Computed values

LaV6Sn5 (R-3m) was studied in PBE, where its ΔE_f equals -0.18 eV atom⁻¹.
Within PET-OMAD-S (machine-learned potential), CdHgTe2 (R3m) is found to have a ΔE_f of -0.25 eV atom⁻¹.
WSTe (R3m) (R3m ordering, 55% unlike pairs) was studied in revPBE (remark: doubtful: it includes the strain energy of another functional's geometry), where its ΔE_f equals -0.31 eV atom⁻¹.
InGaNAs (R3m) was studied in vdW-DF, where its ΔE_f equals 0.11 eV atom⁻¹.
Within r2SCAN, TaWTiN3 (P-62m) (remark: doubtful: it includes the strain energy of another functional's geometry) is found to have a ΔE_f of -1.18 eV atom⁻¹.
GaAl2NP2 (I-4m2) was studied in r2SCAN (remark: doubtful: it includes the strain energy of another functional's geometry), where its ΔE_f equals -0.73 eV atom⁻¹.
Within PBE+U, Ag2ZnMn3O8 (R-3m) is found to have a ΔE_f of -1.47 eV atom⁻¹.
Within PBE, Zn4GeSiO8 (I-4) is found to have a ΔE_f of -1.76 eV atom⁻¹.